## amorphous In-Zn-O with In:Zn = 2:1, In atom (with a share of the trapped electrons; neighbours O at 2.14, 2.15, 2.18 and 2.39 Å; nearest metal In at 2.98 Å; 2.41 Å from the defect) at interstitial H (charge -1; as a hydroxyl; nearest metals In at 2.4 Å, In at 2.5 Å, Zn at 2.6 Å, In at 2.7 Å and In at 2.8 Å)
LAK ΔSCF on r2SCAN geometries results
remark: not checked against measurements; a learned potential made the glass; it may ionize in a larger cell; metals trap two of the electrons, and in HSE06 such forms are almost never as stable as charge +1; includes a lasting rearrangement of the glass; without the cell's charged background, about 0.2 eV higher per unit of positive charge
In 3d core-level shift (CLS) from the mean In binding energy in the pristine film: -0.28 eV

## amorphous In-Ga-O with In:Ga = 2:1, In atom (neighbours O at 2.06, 2.11, 2.17, 2.18, 2.36 and 2.39 Å; nearest metal Ga at 3.16 Å; 2.43 Å from the defect) at interstitial H (charge +1; as a hydroxyl; nearest metals In at 2.4 Å, In at 2.4 Å, In at 3.0 Å, Ga at 3.1 Å and Ga at 3.1 Å)
r2SCAN ΔSCF results
remark: not checked against measurements; a learned potential made the glass; without the cell's charged background, about 0.2 eV higher per unit of positive charge
In 3d core-level shift (CLS) from the mean In binding energy in the pristine film: -0.22 eV